Simulation summary

Q: What does TASK give for CaSb₂O₄ (C2/m, #12)?
A: The lowest photon energy hν with α ≥ 10 μm⁻¹ is 4.739 eV, the 589 nm reflectivity is 12.10 %, the n(589 nm) is 2.067, the optical extinction coefficient at a wavelength of 589 nm is 0.000, the n(193 nm) is 2.197 and the optical extinction coefficient at a wavelength of 193 nm is 1.039.

Task: estimate the PBEsol result for TaAs (Pnma).
Answer: atomic volume 17.3 A^3/atom

Task: estimate the HSE06+D3(BJ) result for TaPtSe₃Te (P3m1, #156) (remark: doubtful: it includes the strain energy of another functional's geometry).
Answer: formation energy from the elements -0.51 eV per atom

Task: estimate the PBEsol result for MoPtSi (Pnma, #62).
Answer: atomic volume 14.3 A^3/atom